Simulation summary

compound	space group	method	real part of the dielectric function at 633 nm	optical dielectric constant (imaginary part, 633 nm)
orthorhombic PtRhRuMo	Pmmm, orthorhombic	DFT-r2SCAN	-7.1	49
orthorhombic PtLa$_2$Si	Amm2, orthorhombic	DFT-r2SCAN	-0.49	18
tetragonal InIr$_2$Mg$_2$Sc$_5$	P4/mbm, tetragonal	DFT-r2SCAN	-0.41	15
tetragonal SnNbZr$_2$	P4/mmm, tetragonal	DFT-r2SCAN	1.0	23
tetragonal V$_7$Si	I4/mmm, tetragonal	DFT-r2SCAN	3.4	18
monoclinic Zn$_6$Rh$_2$Mg	C2/m, monoclinic	DFT-r2SCAN	-4.5	15
cubic ZnPdIrMg	F$\bar{4}$3m, cubic	DFT-r2SCAN	-6.8	18
Sc6MgAg5	Immm	DFT-r2SCAN	-1.5	9.0